Calculated properties

RPBE predicts that Ru self-diffusion along the coincidence interface of Ru(0001) with Si-terminated 3C-SiC(111) (matched at 4:3 surface cells, rotated by 30°, SiC strained by 1.4% and 1.4%) (remark: the same calculation in r2SCAN missed its lab check; an idealized interface) has a VFE of Ru of 1.86 eV and a formation energy of the Ru self-interstitial atom (SIA) of 2.93 eV.